DFT results

Q: What does DFT (r2SCAN) give for NaGeNbO5 (space group P21/c) (at 600 K)?
A: The lattice thermal conductivity along the a axis within a single 100 nm grain is 1.4 W m-1 K-1, the lattice thermal conductivity along the b axis within a single 100 nm grain is 1.4 W m-1 K-1 and the grain-interior phonon thermal conductivity parallel to c at 100 nm grain size is 1.4 W m-1 K-1.

Task: estimate the DFT (r2SCAN) result for Zn3CrN4 (space group Pmn21) (remark: signs depend on the cell's orientation).
Answer: ionic contribution to the electro-optic coefficient r23 -0.32 pm/V, ionic contribution to the electro-optic coefficient r42 0.11 pm/V, ionic contribution to the electro-optic coefficient r13 -0.57 pm/V, ionic contribution to the electro-optic coefficient r51 -0.52 pm/V and ionic contribution to the electro-optic coefficient r33 -1.13 pm/V

Task: estimate the r²SCAN with spin–orbit coupling result for electrons in the conduction band of rhombohedral Bi1 Ca1 O3 (space group R3) (remark: The electrons are so heavy that they may hop rather than move in bands, which the calculation assumes).
Answer: (S²σ/τ)_max at T = 300 K 13 ×10¹⁰ W/(m K² s), (S²σ/τ)_max at T = 600 K 12 ×10¹⁰ W/(m K² s) and (S²σ/τ)_max at T = 900 K 9.9 ×10¹⁰ W/(m K² s)

Q: What does r²SCAN+rVV10 and r²SCAN give for hexagonal Hg1 Rb6 Se4 (space group P6₃mc) (remark: signs depend on the cell's orientation)?
A: The d15 coefficient is 3.1 pC/N, the d31 coefficient is 14.9 pC/N and the d33 coefficient is -42.6 pC/N.

Task: estimate the r²SCAN with spin–orbit coupling result for electrons in the conduction band of M-YTaO₄.
Answer: (S²σ/τ)_max at T = 300 K 15 ×10¹⁰ W/(m K² s), (S²σ/τ)_max at T = 600 K 30 ×10¹⁰ W/(m K² s) and (S²σ/τ)_max at T = 900 K 36 ×10¹⁰ W/(m K² s)

Q: What does r²SCAN with spin–orbit coupling give for p-type carriers in β-SiB₃?
A: The peak relaxation-time-normalized power factor at 300 K with S at least 100 μV K⁻¹ in absolute value is 7.5 ×10¹⁰ W/(m K² s).

Q: What does r²SCAN and HSE06 give for triclinic Ga2 Mn1 S3 Te1 (space group P1)?
A: The ωLO,max is 374 1/cm.

Q: What does r²SCAN with spin–orbit coupling give for electrons in the conduction band of tetragonal As1 Dy1 O4 (space group I4₁/amd)?
A: The Seebeck coefficient at 900 K and a carrier concentration of 1e+18 cm⁻³ is -539 μV K⁻¹, the Seebeck coefficient at 900 K and a carrier concentration of 1e+19 cm⁻³ is -342 μV K⁻¹ and the Seebeck coefficient at 900 K and a carrier concentration of 1e+20 cm⁻³ is -161 μV K⁻¹.